PET-OMat-S+D3(BJ) (machine-learned potential) gives C<sub>10</sub>H<sub>7</sub>Sb<sub>3</sub> (space group P-1) (remark: doubtful: it relaxed to a cell whose proportions differ from the given one's by over 8%) a heat of formation of 0.4 eV per atom.